Simulation summary

C₄SiV₆ (space group Cmcm, no. 63) by r²SCAN => density ρ 5.67 g/cc, energy relative to the most stable decomposition products 44 meV atom⁻¹, E_coh 6.35 eV atom⁻¹, D(E_F) 0.51 per eV per atom
Au₂Ba₂Ge (space group Immm, no. 71) by r²SCAN => density ρ 8.66 g/cc, energy relative to the most stable decomposition products 97 meV atom⁻¹, E_coh 3.64 eV atom⁻¹, D(E_F) 0.22 per eV per atom
Ge₄KNi₄Sc₁₆Te₁₆ (space group P6̄m2, no. 187) by r2SCAN+rVV10 => density ρ 5.10 g/cc, E_coh 4.77 eV atom⁻¹, D(E_F) 0.277 per eV per atom
RbPb2I4Br (space group C2/m) by vdW-DF3-opt2 => density ρ 6.08 g/cc, energy relative to the most stable decomposition products 15 meV atom⁻¹
Ge₂Mn₂Y (space group I4/mmm, no. 139) by r²SCAN => density ρ 6.31 g/cc, E_coh 4.26 eV atom⁻¹; vs expt.: density 6.63 g/cm³ (ThCr2Si2 type, powder, 293 K, from lattice constants, neutron diffraction)
strontium dicarbide (SrC₂) (space group Pa3̄, no. 205) by r²SCAN => density ρ 3.16 g/cc, E_coh 5.78 eV atom⁻¹; vs expt.: SrC2 (tetragonal, I4/mmm): density 3.2 g/cm³
Bi₂CHf₂ (space group R3̄m, no. 166) by r2SCAN+rVV10 => density ρ 11.87 g/cc, energy relative to the most stable decomposition products -70 meV atom⁻¹, E_coh 5.90 eV atom⁻¹, D(E_F) 0.32 per eV per atom
Al4GeSb2Te (space group I-42m) by r2SCAN+rVV10 => density ρ 4.11 g/cc, energy relative to the most stable decomposition products 5 meV atom⁻¹, E_coh 3.63 eV atom⁻¹
CdGeIn₃N₅ (space group P2₁, no. 4) by r²SCAN => density ρ 6.82 g/cc, energy relative to the most stable decomposition products 20 meV atom⁻¹, E_coh 3.69 eV atom⁻¹
I₃InZn (space group P4₂/nmc, no. 137) by r2SCAN+rVV10 => density ρ 5.14 g/cc, energy relative to the most stable decomposition products 40 meV atom⁻¹, E_coh 2.31 eV atom⁻¹
β-MgMoO4 (space group C2/m) by r2SCAN+U => density ρ 3.81 g/cc, energy relative to the most stable decomposition products -45 meV atom⁻¹
Al₂Hf₃N₆ (space group R3̄m, no. 166) by r2SCAN+rVV10 => density ρ 9.10 g/cc, energy relative to the most stable decomposition products 113 meV atom⁻¹, E_coh 6.86 eV atom⁻¹